Computed values

* C_O with added H near the a-SiO2/a-InGaZnO4 interface, in the amorphous SiO2, 1.2 Å away from interface 1: DFT (r2SCAN) (remark: one site in one model; a metastable level in HSE06; includes a wider rearrangement of the stack; an unsure charge correction; its depth differs with its charge; the same calculation in HSE06 missed its lab check) transition level above valence band of amorphous InGaZnO4 (+2/+1) 0.96 eV
* acid hydrolysis of the Si–O bond in the SiO2 cluster model Si(OSiH3)(OH)2-OSiH3 by aqueous H3O⁺, 1 explicit waters beyond the reactants, c(etchant) = 1 mol/L, associative: ωB97M-V/SMD//B3LYP-D4 (remark: this method missed its lab check; with so few waters the barrier may be far off) gas-phase electronic part of the Gibbs energy barrier at 25 °C -76.3 kJ/mol, continuum solvation part of the Gibbs energy barrier at 25 °C 95.2 kJ/mol, zero-point part of the Gibbs energy barrier at 25 °C 11.0 kJ/mol, thermal enthalpy part of the Gibbs energy barrier at 25 °C -1.5 kJ/mol, entropic (-TΔS) part of the Gibbs energy barrier at 25 °C 50.5 kJ/mol